Simulation summary

| Compound | Space group | Case | Functional | Result |
|---|---|---|---|---|
| Ti2TaRu6Al3 | P-3m1 | neutral Ru vacancy (next to 4 Al and 4 Ti), 36-atom cell | r²SCAN | mean outward shift of the defect site's first shell of neighbours 0.005 Å; largest shift of a host atom 0.031 Å |
| Sr6PtBi2 | P-62m | Hf_Sr defect (11-fold site), 1 in 18 | HSE | substitution energy 2.4 eV |